Computed values

At the r²SCAN+U level, MnWF6 [R-3, no. 148] shows an other spins edge below the valence band top of 0.77 eV and an other spins edge above the conduction band bottom of 1.04 eV.
According to r2SCAN, Cu3(P2O7)2 [P-1, no. 2] has an other spins edge below the valence band top of 0.03 eV and an other spins edge above the conduction band bottom of 0.03 eV.
At the r²SCAN+U+rVV10 level, CsCaMnCl6 [C2, no. 5] shows an other spins edge below the valence band top of 0.61 eV and an other spins edge above the conduction band bottom of 2.59 eV.
According to r²SCAN+rVV10, Cs3(O2)2 [Fdd2, no. 43] has an other spins edge below the valence band top of 0.31 eV and an other spins edge above the conduction band bottom of 3.23 eV.
According to r²SCAN+rVV10, C8H8CuN10O4 [P21/c, no. 14] has an other spins edge below the valence band top of 0.01 eV and an other spins edge above the conduction band bottom of 1.13 eV.
According to r²SCAN+U, Ce2Th3O9 [I-4m2, no. 119] has an other spins edge below the valence band top of 2.74 eV and an other spins edge above the conduction band bottom of 0.16 eV.
At the r²SCAN+U level, CrP4O12 [C2/c, no. 15] shows an other spins edge below the valence band top of 0.26 eV and an other spins edge above the conduction band bottom of 2.91 eV.
According to r²SCAN+rVV10, RbAuNpS3 [Cmcm, no. 63] has an other spins edge below the valence band top of 0.28 eV and an other spins edge above the conduction band bottom of 0.76 eV.
At the r²SCAN+U level, Rb2UCl6 [P21/c] shows an other spins edge below the valence band top of 1.62 eV and an other spins edge above the conduction band bottom of 0.89 eV.
At the r²SCAN+U level, KTl2MoF6 [Fm-3m] shows an other spins edge below the valence band top of 2.67 eV and an other spins edge above the conduction band bottom of 0.08 eV.
According to r²SCAN+U, NaPuO(AsO4) [C2/c, no. 15] has an other spins edge below the valence band top of 1.36 eV and an other spins edge above the conduction band bottom of 1.45 eV.
At the r²SCAN+U level, RbVP2O7 [P21/c, no. 14] shows an other spins edge below the valence band top of 1.72 eV and an other spins edge above the conduction band bottom of 1.28 eV.
According to r²SCAN+U, Cr2Ti3V(PO4)6 [P1, no. 1] has an other spins edge below the valence band top of 0.11 eV and an other spins edge above the conduction band bottom of 0.13 eV.
According to r²SCAN+rVV10, RbPuGeSe3 [P21/m, no. 11] has an other spins edge below the valence band top of 0.67 eV and an other spins edge above the conduction band bottom of 0.02 eV.
According to r²SCAN+U, RbPuGe2Cl8 [P-1, no. 2] has an other spins edge below the valence band top of 0.70 eV and an other spins edge above the conduction band bottom of 1.45 eV.
According to r²SCAN+U, GdPuO4 [I41/amd] has an other spins edge below the valence band top of 0.75 eV and an other spins edge above the conduction band bottom of 1.49 eV.